Calculated properties

Q: What does r²SCAN+SOC give for ClF5Rb3Rh (Cm)?
A: The calculated band gap E_g is 2.40 eV.

Task: estimate the DFT (PBEsol) result for Ca2Ni2O5 (P4/mmm) (under biaxial strain of +2.4% in the (110) plane).
Answer: atomic volume 11.3 A^3/atom

Q: What does DFT (PBEsol) give for As4Ga6InN3 (R3m)?
A: The D(E) averaged from about 0.4 eV below to about 0.4 eV above E_F is 0.087 states/eV per atom.

Q: What does GW (G0W0@r²SCAN) give for MgCd2Hg2Te5 (Imm2) (+4.5% biaxial strain in the (001) plane, other dimensions held)?
A: The calculated band gap E_g is 0.64 eV.